* a free-standing (100) film of 6 cation layers cut from rutile (P42/mnm) GeO2, 2×2 cell, with 3 HF taken up on each face per 51 Å² cell: r2SCAN+rVV10 (remark: not checked against measurements; sensitive to the arrangement of H; the k-mesh can miss a band edge) χ (from bulk CBM, face with higher E_vac) 5.98 eV, depth of the bulk conduction band minimum below vacuum on the lower-vacuum-level side 5.46 eV
* polar o-phase (Pca21) ZrO2 (101) film with 7 layers of metal ions and vacuum on both sides, without surface passivation, polar axis along [001]: r2SCAN+rVV10 (remark: not checked against measurements; it may have no barrier to the lower form; only metastable; the k-mesh can miss a band edge) electron affinity χ of the positively poled surface, referenced to the bulk conduction band minimum 1.19 eV
* free-standing TiO2(110) (α-PbO2-type parent phase, Pbcn, No. 60, thickness of 4 cation layers), orientation given for a 4.5 × 5.5 × 4.9 Å bulk cell, each surface carrying 2 adsorbed H2O per 35 Å²: one-shot HSE06 on r2SCAN+rVV10 orbitals and geometries (remark: not checked against measurements; sensitive to the arrangement of H; one-shot gaps come out too wide in this compound; the k-mesh can miss a band edge) electron affinity from the bulk CBM, averaged over both surfaces 3.90 eV
* substrate-free HfO2 film 6 cation layers thick, cut parallel to the (001) plane of the tetragonal P42/nmc crystal, orientation given for a 3.6 × 3.6 × 5.2 Å bulk cell, each surface carrying 4 adsorbed H2O per 25 Å²: HSE06 on r2SCAN+rVV10 geometries (remark: not checked against measurements; it may have no barrier to the lower form; some molecules are loosely bound and turn easily; sensitive to the arrangement of H; only metastable; the k-mesh can miss a band edge) electron affinity from the bulk CBM, averaged over both surfaces 2.04 eV
* a free-standing (0001) film of 2 cation layers cut from wurtzite (P63mc) AlN, 2×2 cell, with 3 × (F⁻ added on the positive face and H⁺ added on the negative face) per 33 Å² cell: one-shot HSE06 on r2SCAN+rVV10 orbitals and geometries (remark: not checked against measurements; sensitive to the arrangement of H; the k-mesh can miss a band edge) electron affinity χ of the positively poled surface, referenced to the bulk conduction band minimum 2.51 eV, χ (bulk CBM, P⁻ surface) -0.57 eV
* isolated slab of 9 cation layers cleaved from bulk α-Ga2O3 (corundum, R-3c) along the (10-10) plane, indices based on a 5.0 × 5.0 × 13.4 Å unit cell, bare surfaces: one-shot HSE06 on r2SCAN+rVV10 orbitals and geometries (remark: not checked against measurements; the k-mesh can miss a band edge) electron affinity from the bulk CBM, averaged over both surfaces 4.03 eV
* substrate-free SnO2 film (tetragonal rutile, P42/mnm) with (001) orientation and 10 layers of cations, double-sided HF adsorption, 1 per side per 23 Å² cell: r2SCAN+rVV10 (remark: not checked against measurements; sensitive to the arrangement of H; the k-mesh can miss a band edge) χ (from bulk CBM, face with higher E_vac) 6.73 eV, depth of the bulk conduction band minimum below vacuum on the lower-vacuum-level side 6.67 eV
* free-standing (101) slab of nonpolar orthorhombic (Pbcn) Hf0.5Zr0.5O2 with 8 cation layers, bare slab with cations ordered in alternating Hf and Zr planes, Miller indices for a 4.9 × 5.7 × 5.2 Å cell: r2SCAN+rVV10 (remark: not checked against measurements; it may have no barrier to the lower form; only metastable; the k-mesh can miss a band edge) depth of the bulk conduction band minimum below vacuum on the lower-vacuum-level side 2.09 eV